Computed values

When HfZn2Ga2 (space group Cmcm) is calculated with PET-OMat-S (machine-learned potential), the Hill-averaged shear modulus G_H is 53.47 GPa, the isotropic Young's modulus in the Voigt–Reuss–Hill (VRH) scheme is 134.1 GPa, the Hill-averaged Poisson ratio is 0.254, the longitudinal sound velocity v_l (polycrystalline) is 4.249 km/s, the v_t (polycrystal) is 2.439 km/s and the Debye temperature derived from elastic moduli is 316.3 K.

When Cs4Na4Tl4BiSb3 (space group R3m, No. 160) is calculated with PET-MAD-S 1.6 (machine-learned potential), the Hill-averaged shear modulus G_H is 7.17 GPa, the isotropic Young's modulus in the Voigt–Reuss–Hill (VRH) scheme is 18.39 GPa, the elastic constant C11 is 28.32 GPa, the elastic constant C12 is 16.90 GPa, the elastic constant C13 is 5.52 GPa and the elastic constant C33 is 20.54 GPa.

We ran DFT (r2SCAN) on Ti3RhIr8 (space group P2/m, No. 10) and found that its Hill-averaged shear modulus G_H is 177.7 GPa, its isotropic Young's modulus in the Voigt–Reuss–Hill (VRH) scheme is 448.1 GPa, its Hill-averaged Poisson ratio is 0.261, its longitudinal sound velocity v_l (polycrystalline) is 5.627 km/s, its v_t (polycrystal) is 3.202 km/s and its Debye temperature derived from elastic moduli is 437.2 K.

We ran MACE-MPA-0 (machine-learned potential) on SnPb3O8 (space group Pm, No. 6) and found that its Hill-averaged shear modulus G_H is 39.01 GPa, its isotropic Young's modulus in the Voigt–Reuss–Hill (VRH) scheme is 103.8 GPa, its max. Γ phonon freq. (computed cell) is 523.7 1/cm, its ΔE_mix vs. Pnma PbO2 and Pnma SnO2 is 10.81 meV/atom, its Hill-averaged Poisson ratio is 0.331 and its longitudinal sound velocity v_l (polycrystalline) is 4.166 km/s.

We ran SevenNet-0 (machine-learned potential) on Co6BSiGe (space group P-6, No. 174) (remark: doubtful: it relaxed to a cell whose proportions differ from the given one's by over 8%) and found that its Hill-averaged shear modulus G_H is 72.55 GPa, its isotropic Young's modulus in the Voigt–Reuss–Hill (VRH) scheme is 196.7 GPa, its max. Γ phonon freq. (computed cell) is 559.5 1/cm, its ΔE_mix vs. P-62m Co6BSi2 and P-62m Co6BGe2 is 2.111 meV/atom, its Hill-averaged Poisson ratio is 0.355 and its longitudinal sound velocity v_l (polycrystalline) is 6.296 km/s.

When CoAg2Cu (space group P3m1) is calculated with MACE-MPA-0 (machine-learned potential), the Hill-averaged shear modulus G_H is 36.06 GPa, the isotropic Young's modulus in the Voigt–Reuss–Hill (VRH) scheme is 97.65 GPa, the elastic constant C11 is 180.1 GPa, the elastic constant C12 is 103.5 GPa, the elastic constant C13 is 66.80 GPa and the elastic constant C33 is 174.2 GPa.

When Pb2Ti4O9ClF (space group Cm, No. 8) is calculated with SevenNet-0 (machine-learned potential), the Hill-averaged shear modulus G_H is 34.34 GPa, the isotropic Young's modulus in the Voigt–Reuss–Hill (VRH) scheme is 91.71 GPa, the max. Γ phonon freq. (computed cell) is 833.7 1/cm, the Hill-averaged Poisson ratio is 0.336, the longitudinal sound velocity v_l (polycrystalline) is 5.002 km/s and the v_t (polycrystal) is 2.488 km/s.

When AuGaS2 (space group R-3m) is calculated with SevenNet-0 (machine-learned potential), the Hill-averaged shear modulus G_H is 18.97 GPa, the isotropic Young's modulus in the Voigt–Reuss–Hill (VRH) scheme is 51.33 GPa, the elastic constant C11 is 68.79 GPa, the elastic constant C12 is 23.86 GPa, the elastic constant C13 is 46.67 GPa and the elastic constant C33 is 257.2 GPa.

When ZrTi3C2Se2 (space group P3m1, No. 156) is calculated with DFT (PBEsol), the Hill-averaged shear modulus G_H is 125.1 GPa, the isotropic Young's modulus in the Voigt–Reuss–Hill (VRH) scheme is 302.2 GPa, the elastic constant C11 is 312.5 GPa, the elastic constant C12 is 85.90 GPa and the elastic constant C13 is 107.0 GPa.

We ran SevenNet-0 (machine-learned potential) on Ba2AgCuO4 (space group P4/mmm, No. 123) and found that its Hill-averaged shear modulus G_H is 19.25 GPa, its isotropic Young's modulus in the Voigt–Reuss–Hill (VRH) scheme is 53.26 GPa, its elastic constant C11 is 162.0 GPa, its elastic constant C12 is 45.48 GPa, its elastic constant C13 is 41.38 GPa and its elastic constant C33 is 115.7 GPa.

We ran PET-MAD-S 1.6+D3(BJ) (machine-learned potential) on Cd3Zn3Se5Te (space group Cm, No. 8) and found that its Hill-averaged shear modulus G_H is 20.14 GPa, its isotropic Young's modulus in the Voigt–Reuss–Hill (VRH) scheme is 53.66 GPa, its Hill-averaged Poisson ratio is 0.332, its longitudinal sound velocity v_l (polycrystalline) is 3.786 km/s, its v_t (polycrystal) is 1.899 km/s and its Debye temperature derived from elastic moduli is 213.6 K.

We ran SevenNet-0 (machine-learned potential) on Ir3Zn2Ga (space group Cmmm) and found that its Hill-averaged shear modulus G_H is 43.94 GPa, its isotropic Young's modulus in the Voigt–Reuss–Hill (VRH) scheme is 124.0 GPa, its Hill-averaged Poisson ratio is 0.411, its longitudinal sound velocity v_l (polycrystalline) is 4.372 km/s, its v_t (polycrystal) is 1.697 km/s and its Debye temperature derived from elastic moduli is 237.1 K.

We ran MACE-MPA-0 (machine-learned potential) on AlGaTiO5 (space group Cmc21, No. 36) and found that its Hill-averaged shear modulus G_H is 71.46 GPa, its isotropic Young's modulus in the Voigt–Reuss–Hill (VRH) scheme is 186.1 GPa, its max. Γ phonon freq. (computed cell) is 836.1 1/cm, its ΔE_mix vs. Cmcm Al2TiO5 and Cmcm Ga2TiO5 is 4.257 meV/atom, its Hill-averaged Poisson ratio is 0.302 and its longitudinal sound velocity v_l (polycrystalline) is 7.712 km/s.

When Ba2AgSbO6 (space group I4/m, No. 87) is calculated with DFT (PBEsol), the Hill-averaged shear modulus G_H is 38.59 GPa, the isotropic Young's modulus in the Voigt–Reuss–Hill (VRH) scheme is 103.7 GPa, the elastic constant C11 is 206.6 GPa, the elastic constant C12 is 88.48 GPa and the elastic constant C13 is 81.98 GPa.

When Mo8Ru (space group I4/mmm, No. 139) is calculated with PET-OMAD-S (machine-learned potential), the Hill-averaged shear modulus G_H is 83.35 GPa, the isotropic Young's modulus in the Voigt–Reuss–Hill (VRH) scheme is 226.2 GPa, the elastic constant C11 is 392.3 GPa, the elastic constant C12 is 199.6 GPa, the elastic constant C13 is 198.5 GPa and the elastic constant C33 is 396.8 GPa.

When NaYTl2Cl6 (space group R-3, No. 148) is calculated with PET-OMat-S (machine-learned potential), the Hill-averaged shear modulus G_H is 5.54 GPa, the isotropic Young's modulus in the Voigt–Reuss–Hill (VRH) scheme is 14.86 GPa, the elastic constant C11 is 25.59 GPa, the elastic constant C12 is 14.31 GPa, the elastic constant C13 is 10.25 GPa and the elastic constant C33 is 20.80 GPa.

We ran SevenNet-l3i5 (machine-learned potential) on SbP5 (space group P21/m, No. 11) and found that its Hill-averaged shear modulus G_H is 17.37 GPa, its isotropic Young's modulus in the Voigt–Reuss–Hill (VRH) scheme is 45.59 GPa, its Hill-averaged Poisson ratio is 0.313, its longitudinal sound velocity v_l (polycrystalline) is 4.293 km/s, its v_t (polycrystal) is 2.242 km/s and its Debye temperature derived from elastic moduli is 265.9 K.

When MgPt2Ni (space group I4/mmm, No. 139) is calculated with SevenNet-l3i5 (machine-learned potential), the Hill-averaged shear modulus G_H is 57.10 GPa, the isotropic Young's modulus in the Voigt–Reuss–Hill (VRH) scheme is 154.3 GPa, the elastic constant C11 is 226.8 GPa, the elastic constant C12 is 132.0 GPa, the elastic constant C13 is 157.5 GPa and the elastic constant C33 is 211.6 GPa.

When HfPTe (space group Immm, No. 71) is calculated with MACE-MPA-0 (machine-learned potential), the Hill-averaged shear modulus G_H is 34.90 GPa, the isotropic Young's modulus in the Voigt–Reuss–Hill (VRH) scheme is 86.41 GPa, the Hill-averaged Poisson ratio is 0.238, the longitudinal sound velocity v_l (polycrystalline) is 3.528 km/s, the v_t (polycrystal) is 2.068 km/s and the Debye temperature derived from elastic moduli is 240.5 K.

We ran DFT (r2SCAN) on Li2TlAsS4 (space group I-42m, No. 121) and found that its Hill-averaged shear modulus G_H is 14.27 GPa, its isotropic Young's modulus in the Voigt–Reuss–Hill (VRH) scheme is 37.09 GPa, its elastic constant C11 is 58.15 GPa, its elastic constant C12 is 30.53 GPa, its elastic constant C13 is 19.97 GPa and its elastic constant C33 is 34.77 GPa.

When RbH2SeI (space group Pmma) is calculated with DFT (PBEsol), the Hill-averaged shear modulus G_H is 3.17 GPa, the isotropic Young's modulus in the Voigt–Reuss–Hill (VRH) scheme is 8.20 GPa and the Hill-averaged Poisson ratio is 0.292.

We ran SevenNet-0 (machine-learned potential) on BaCaPb (space group P4/nmm) (remark: doubtful: it relaxed to a cell whose proportions differ from the given one's by over 8%) and found that its Hill-averaged shear modulus G_H is 9.34 GPa, its isotropic Young's modulus in the Voigt–Reuss–Hill (VRH) scheme is 24.95 GPa, its elastic constant C11 is 32.44 GPa, its elastic constant C12 is 21.65 GPa, its elastic constant C13 is 19.96 GPa and its elastic constant C33 is 41.81 GPa.

We ran PET-OMat-S (machine-learned potential) on Ce6CoSn2 (space group P-62m, No. 189) and found that its Hill-averaged shear modulus G_H is 17.04 GPa, its isotropic Young's modulus in the Voigt–Reuss–Hill (VRH) scheme is 44.42 GPa, its elastic constant C11 is 70.15 GPa, its elastic constant C12 is 32.83 GPa, its elastic constant C13 is 30.91 GPa and its elastic constant C33 is 35.62 GPa.

When Pd5Ag2Au (space group Cmmm, No. 65) is calculated with PET-MAD-S 1.6 (machine-learned potential), the Hill-averaged shear modulus G_H is 41.92 GPa, the isotropic Young's modulus in the Voigt–Reuss–Hill (VRH) scheme is 114.5 GPa, the max. Γ phonon freq. (computed cell) is 200.0 1/cm, the ΔE_mix vs. Cmmm Pd5Ag3 and Cmmm Pd5Au3 is -6.829 meV/atom, the Hill-averaged Poisson ratio is 0.366 and the longitudinal sound velocity v_l (polycrystalline) is 3.998 km/s.